Na₂PdSe₂ [Immm]
functional: DFT (r2SCAN)
energy separation between the two highest valence bands: 0.15 eV

BaCN₂ [R3̄m]
functional: DFT (r2SCAN)
energy separation between the two highest valence bands: 0.00 eV

CsAsF6 [R-3]
functional: DFT (r2SCAN)
energy separation between the two highest valence bands: 0.00 eV

KBe₂AsH₂ [Cmcm]
functional: DFT (r2SCAN)
energy separation between the two highest valence bands: 0.15 eV

SrZnAsF [P4/nmm]
functional: DFT (r2SCAN)
energy separation between the two highest valence bands: 0.00 eV

PbGeTe₂ [R3̄m]
functional: r2SCAN+rVV10
energy separation between the two highest valence bands: 1.10 eV

BeIn₂Br₄ [P2₁/m]
functional: r2SCAN+rVV10
energy separation between the two highest valence bands: 0.02 eV

PbTaSbO₆ [P3̄1c]
functional: DFT (r2SCAN)
energy separation between the two highest valence bands: 1.17 eV